{"formula": "rutile SnO2", "sg": "P42/mnm", "case": "Ga on Sn's site next to Zn on Sn's site, charge -2, spin 1/2, about Cs symmetry, nucleus: Sn with 6 O at 2.06 to 2.07 Å, 4.82 Å from the atom with the most spin, mean of 2 alike", "xc": "HSE", "remark": "the isotropic part lacks core polarization", "isotropic ¹¹⁹Sn hyperfine coupling a [MHz]": 8.21, "axial ¹¹⁹Sn hyperfine coupling b (A∥ = a + 2b) [MHz]": -0.70}